Simulation summary

crystal	space group	case	theory	result
W₂Si	P3̄m1, #164	on the lattice of W2Al	HSE06	computed band-gap energy 0.0 eV
Na₂PbGeSe₄	Cm, #8	+0.75% biaxial strain in the (010) plane	HSE06	lowest optical phonon frequency at Γ (imaginary shown as negative) 39.83 cm⁻¹